According to HSE, tetragonal AgAuZr2(110) [P4/mmm, tetragonal] (6.5 Å thick) has a work function of 3.7 eV.
According to r²SCAN, the (010) facet of monoclinic molybdenum diarsenide (MoAs2) [C2/m, monoclinic] (4.9 Å thick) has a work function of 4.8 eV.
At the GGA-PBEsol level, monoclinic Ni3Pt4Ta2(001) [C2/m, monoclinic] (15.1 Å thick) shows a work function of 4.9 eV.
As measured, SrB6 (Pm-3m) has a work function of 2.7 eV (effective Richardson value, thermionic emission). According to PBEsol+D3(BJ), the (110) facet of cubic strontium boride (SrB6) [Pm-3m, cubic] (5.9 Å thick) (remark: doubtful) has a work function of 4.8 eV.
At the r2SCAN+SOC level, monoclinic Bi2Pd4Ca3(001) [C2/m, monoclinic] (8.9 Å thick) shows a work function of 2.7 eV.
According to HLE17, the (10-10) surface of TaAs [P63/mmc] (8.7 Å film) has a work function of 5.3 eV.
According to HSE, the (110) surface of Nb5W3 [P4/mmm] (6.8 Å film) has a work function of 4.7 eV.
According to GGA-PBEsol, hexagonal InCuSc(11-20) [P63/mmc, hexagonal] (9.0 Å thick) has a work function of 4.3 eV.
At the GGA-PBEsol level, hexagonal uranous-uranic oxide(10-10) (5.9 Å thick) (remark: doubtful) shows a work function of 3.6 eV.
At the BEEF-vdW level, tetragonal CoRh(101) [P4/mmm, tetragonal] (10.5 Å thick) shows a work function of 5.1 eV.
When Mn (I-43m) is measured, the work function is 3.8 eV (photoelectric). At the optPBE-vdW level, the (0001) surface of Mn [R-3m] (9.9 Å film) shows a work function of 5.1 eV.
At the HSE level, orthorhombic PdLaGe2(001) [Cmcm, orthorhombic] (6.6 Å thick) shows a work function of 3.8 eV.
According to HSE, tetragonal RhTa(101) [P4/mmm, tetragonal] (4.6 Å thick) has a work function of 4.6 eV.
According to LDA, the (110) surface of TiNbWAl [F-43m] (9.0 Å film) has a work function of 4.3 eV.
At the HSE level, rhombohedral PdIr2Fe(11-20) [R-3m, rhombohedral] (6.7 Å thick) (remark: doubtful) shows a work function of 4.6 eV.
According to r²SCAN, cubic GaNi2Ta(110) [Fm-3m, cubic] (10.4 Å thick) has a work function of 4.6 eV.
At the vdW-DF level, trigonal GaIn2N3(10-10) [P-3m1, trigonal] (8.3 Å thick) shows a work function of 4.9 eV.
At the r²SCAN level, tetragonal Nb4TaSi3(100) [I4/mcm, tetragonal] (10.0 Å thick) shows a work function of 4.3 eV.
According to LDA, tetragonal Al2Ru(001) [I4/mmm, tetragonal] (12.6 Å thick) has a work function of 3.1 eV.
At the AM05 level, monoclinic Cu4Ca3Si2(010) [C2/m, monoclinic] (6.0 Å thick) shows a work function of 3.0 eV.
At the LDA level, cubic Cd3Zr(111) [Pm-3m, cubic] (15.0 Å thick) shows a work function of 4.1 eV.
According to BEEF-vdW, monoclinic Ga2Au8Sb(110) [C2/m, monoclinic] (7.5 Å thick) (remark: doubtful: the cells may differ in a second way, such as a distortion that only some of them made, so their differences needn't come from the stated change) has a work function of 4.8 eV.
According to HSE, orthorhombic VAg2BaS4(010) [I222, orthorhombic] (10.5 Å thick) (remark: doubtful: the run may have ended in a false, metastable or unconverged electronic or spin state) has a work function of 5.4 eV.
At the rev-vdW-DF2 level, a free-standing 2D crystal of monoclinic PtTaSe3Te [Cm, monoclinic] (3-layer slab) (remark: doubtful) shows a work function of 4.4 eV.